First-principles data

crystal  space group  method  result
monoclinic Ga₂NiZr₂  C2/m  r2SCAN meta-GGA  plasma frequency ω_p 2.96 eV; √⟨v_F²⟩ 2.75 ×10⁵ m/s; ρ·λ 17.7 ×10⁻¹⁶ Ω m²; lowest Drude plasma frequency 2.36 eV; ω_p,max 3.27 eV; best-axis ρλ 15.1 ×10⁻¹⁶ Ω m²
orthorhombic barium bromate (Ba(BrO₃)₂)  Fdd2  r2SCAN meta-GGA  hull distance 131 meV/atom; energy of cohesion 3.15 eV/atom; calculated density 4.00 g/cm³
K3Y3TcO8  R-3m  r2SCAN meta-GGA  cell volume per atom 16.2 A^3/atom
tetragonal Al₂CoFeRh₂Ti₂  P4̄m2  r2SCAN meta-GGA  zz component of the Co electric-field-gradient tensor in its principal axis system 0.47 ×10²¹ V/m²; η of the EFG at Co 0.00; magnitude of the Co quadrupole coupling constant 4.82 MHz; highest NQR transition frequency for Co 1.03 MHz; zz component of the Al electric-field-gradient tensor in its principal axis system 0.20 ×10²¹ V/m²; η of the EFG at Al 0.88
tetragonal plutonium oxyfluoride (PuOF)  P4/nmm  r2SCAN+U  number of electrons in occupied 2p states per F atom 5.5; mean energy of the filled fluorine 2p states measured from the valence band edge -6.59 eV
tetragonal LaMg₂Pd₂  I4/mmm  r2SCAN meta-GGA  magnitude of the Mg quadrupole coupling constant 0.697 MHz; highest NQR transition frequency for Mg 0.209 MHz; zz component of the Pd electric-field-gradient tensor in its principal axis system -7.86 ×10²¹ V/m²; η of the EFG at Pd 0.00; magnitude of the Pd quadrupole coupling constant 125 MHz; highest NQR transition frequency for Pd 37.6 MHz
monoclinic C₂S₃SeY₆  C2/m  r2SCAN meta-GGA  C11 202 GPa; C12 38.8 GPa; C13 51.3 GPa; C22 197 GPa; C23 71.1 GPa; C33 174 GPa
triclinic Cs₄H₄O₁₆S₃Se  P1  r2SCAN meta-GGA  density of states effective mass for electrons 1.2 m_e; CB effective density of states at room temperature 3.2e+19 cm^-3; energy separation between the two lowest conduction bands 1.70 eV; hole effective mass 45 m_e; valence-band density-of-states effective mass 17 m_e; N_V (300 K) 1.8e+21 cm^-3